Computed values

* clean W(110), surface W atom (bonded to 10 W, and to F of the adsorbate; level with the adsorbate-free surface's top heavy atom; one of 4 alike) beside reacted XeF2 (split into Xe (on W) and 2 × F (on W)), coverage 0.88 × 10¹⁴ cm⁻²: PBEsol ΔSCF on r2SCAN+rVV10 geometries (remark: its lab check passed, but had no case like this; other products may be lower) core-level W 4f7/2 binding energy (from the Fermi level, calibrated to one measured line) 31.41 eV, core-level W 4f7/2 binding-energy shift (relative to the substrate's own line) 0.02 eV